[LAK on r²SCAN geometries] a-In–Ga–Zn–O with cation ratio In:Ga:Zn = 4:2:3, O atom (bonded to 2 In and 2 Zn; 2.79 Å from the defect) at an O vacancy (charge 0; the missing O was bonded to 2 In and 2 Zn; nearest metals In at 1.7 Å, In at 2.2 Å, Zn at 2.2 Å, Zn at 2.6 Å and In at 3.4 Å) (remark: such values missed their lab check; a learned potential made the glass): quadrupole coupling C_Q of ¹⁷O = 2.91 MHz
[HSE06 on r²SCAN geometries] amorphous In-Ga-Zn oxide (In:Ga:Zn = 4:1:1), O atom (bonded to 2 In and 2 Zn; 3.39 Å from the defect) at interstitial H (charge -1; as H on metal; nearest metals Zn at 1.7 Å, In at 2.1 Å, Ga at 2.2 Å, In at 3.2 Å and In at 3.7 Å) (remark: such values missed their lab check; a learned potential made the glass; usually not the lowest form at this charge; includes a lasting rearrangement of the glass): quadrupole coupling C_Q of ¹⁷O = -1.28 MHz
[r2SCAN meta-GGA] a-In–Ga–Zn–O with cation ratio In:Ga:Zn = 1:3:2, O atom (bonded to 2 Ga and 2 Zn; 2.91 Å from the defect) at an O vacancy (charge 0; the missing O was bonded to 1 Ga and 3 Zn; nearest metals Zn at 1.4 Å, Ga at 1.6 Å, Zn at 2.0 Å, Zn at 2.0 Å and Ga at 3.1 Å) (remark: such values missed their lab check; a learned potential made the glass; the sign means little, as η is near 1): quadrupole coupling C_Q of ¹⁷O = 2.60 MHz, field-gradient asymmetry η = 0.94
[r2SCAN meta-GGA] amorphous InGaZnO4 of low density (5.53 g/cm³), O atom (bonded to 1 In, 1 Ga and 1 Zn at 1.86 to 2.11 Å), defect-free, quenched sample 7 (remark: such values missed their lab check; a learned potential made the glass): quadrupole coupling C_Q of ¹⁷O = 4.39 MHz, field-gradient asymmetry η = 0.67
[r²SCAN with semicore states] amorphous In-Ga-O with In:Ga = 1:2, O atom (bonded to 3 Ga at 1.82 to 1.96 Å), quenched structure 1, no defects (remark: such values missed their lab check; a learned potential made the glass): quadrupole coupling C_Q of ¹⁷O = 4.78 MHz
[HSE06 on r²SCAN geometries] a-In–Ga–Zn–O with cation ratio In:Ga:Zn = 1:1:2, O atom (neighbours Zn at 1.96 Å (which has 3 O), Zn at 2.07 Å (5 O), In at 2.11 Å (5 O), Zn at 2.16 Å (5 O), In at 2.63 Å (6 O); 2.66 Å from the defect) at interstitial H (charge -1; as H on metal; nearest metals Zn at 1.7 Å, Zn at 1.7 Å, Zn at 2.7 Å, In at 2.9 Å and Zn at 3.0 Å) (remark: such values missed their lab check; a learned potential made the glass; usually not the lowest form at this charge): quadrupole coupling C_Q of ¹⁷O = -1.16 MHz, field-gradient asymmetry η = 0.49
[LAK on r²SCAN geometries] a-In–Ga–Zn–O with cation ratio In:Ga:Zn = 3:1:1, O atom (bonded to 3 In and 1 Zn; 3.37 Å from the defect) at an O vacancy holding one H (charge +1; as H on metal; the missing O was bonded to 1 In and 3 Zn; nearest metals In at 2.0 Å, Zn at 2.1 Å, Zn at 2.2 Å, Zn at 2.7 Å and Zn at 3.2 Å) (remark: such values missed their lab check; a learned potential made the glass): quadrupole coupling C_Q of ¹⁷O = 2.37 MHz
[HSE06 on r²SCAN geometries] amorphous In-Zn-O with In:Zn = 1:1, O atom (bonded to 2 In and 1 Zn; 3.06 Å from the defect) at interstitial H (charge +1; as a hydroxyl; nearest metals In at 2.5 Å, In at 2.6 Å, In at 2.9 Å, In at 3.2 Å and Zn at 3.2 Å) (remark: such values missed their lab check; a learned potential made the glass; includes a lasting rearrangement of the glass): quadrupole coupling C_Q of ¹⁷O = -2.96 MHz